Calculated properties

Formula  Space group  Functional  DOS at the Fermi level [per eV per atom]
CaY2ScCo  P4/mmm, No. 123  r²SCAN  0.99
PtInGa  P-62m, No. 189  r²SCAN  0.40
Mg3In12Bi  P4/mmm, No. 123  r²SCAN  0.41
BaAu2GaGe  P4/nmm, No. 129  r²SCAN  0.45